Computed values

Zn4Te3S in P-43m, -0.8% biaxial strain in the (001) plane / HSE06@PBE / calculated minimum direct band gap: 1.953 eV